DFT results

1. triclinic ordered Sc3SiTe1.5Se0.5 (space group P-1, triclinic), neutral point defect Se_Te (site 1 of 2), 36-atom cell: DFT-PBEsol DOS within ~0.4 eV of E_F 0.368 states/eV per atom
2. cubic MgTiAuAg intermetallic (space group F-43m, cubic), point defect Li_Ag, 1 in 8: hybrid DFT (HSE06) energy of substitution 0.01 eV